Simulation summary

Task: estimate the r²SCAN on r²SCAN+rVV10 geometries result for an F atom (bonded to Mo; F-Mo 1.84 Å; one of 2 alike) of intact adsorbed MoF6 on hydroxylated m-HfO2(001) at a bridging OH coverage of 7.6 nm⁻² (coverage 0.95 per nm²) (remark: at best metastable, as a reacted form is lower; less sure, as electrons probably drifted into a level that the hole pulls down).
Answer: atoms-in-molecules (AIM) charge on F with the core vacancy present and its charge counted 0.05 e and Bader electron gain ΔN of the adsorbate in response to core ionization (overestimates the transferred charge) 0.32